DFT results

a Zn4As2Se(110) slab (#122) was studied in r²SCAN+rVV10 (remark: may be polar), where its surface formation energy equals 0.73 J m⁻². Within DFT-r2SCAN, Rh3CuGa2 (P-3m1) is found to have an E_form of -0.56 eV/atom. Within DFT-r2SCAN, IrSn2Ge (#64) is found to have an E_form of -0.12 eV/atom. Within DFT-r2SCAN, Cd2B2O5 (P-1) is found to have a total magnetic moment per atom of 0.00 Bohr magnetons per atom.